Q: What does HSE06@PBE give for CdZn2Te3 (C2221)?
A: The computed energy gap is 1.75 eV.

Q: What does r2SCAN+D3(BJ) give for Ga2PAs (F-43m) (remark: doubtful: it includes the strain energy of another functional's geometry)?
A: The energy relative to the ordered P-4m2 structure is 1.496 meV atom⁻¹.